DFT results

According to DFT-PBEsol, rocksalt scandium monosulphide has a clean-limit coherence length of 100 nm, a λ × mean-squared phonon energy of 329 meV², a Fermi-surface variation of the superconducting energy gap Δ of 57 %, a clean-limit London penetration depth of 38 nm and an Allen–Dynes logarithmic average frequency of 18.1 meV. According to DFT-PBEsol, ThLa4 (R-3m, No. 166) has a clean-limit coherence length of 32 nm, a λ × mean-squared phonon energy of 72 meV², a Fermi-surface variation of the superconducting energy gap Δ of 25 %, a clean-limit London penetration depth of 74 nm and an Allen–Dynes logarithmic average frequency of 7.0 meV. At the DFT-PBEsol level, Sn2NaAs2 (R-3m, No. 166) shows a clean-limit coherence length of 221 nm, a λ × mean-squared phonon energy of 60 meV², a Fermi-surface variation of the superconducting energy gap Δ of 29 %, a clean-limit London penetration depth of 90 nm and an Allen–Dynes logarithmic average frequency of 5.8 meV. According to DFT-PBEsol, LaCuGeH (P-3m1) has a clean-limit coherence length of 1249 nm, a λ × mean-squared phonon energy of 744 meV², a clean-limit London penetration depth of 63 nm and an Allen–Dynes logarithmic average frequency of 17.7 meV.